Computed values

When the (100) facet of orthorhombic Zr₂IrPtSi₂ (No. 31) (5.8 Å thin film) is calculated with PBEsol, the work function is 4.43 eV.

We ran r2SCAN on the (100) facet of tetragonal Y₄CS₃ (No. 139) (13.4 Å thin film) and found that its work function is 2.27 eV.

When the (101) facet of tetragonal ordered Ta₀.₂Nb₀.₈Mn (No. 123) (11.9 Å thin film) is calculated with r²SCAN+SOC, the work function is 3.77 eV.

When the (110) facet of monoclinic AuAg₆Zn₂ (No. 12) (11.4 Å thin film) is calculated with r²SCAN+SOC, the work function is 4.17 eV.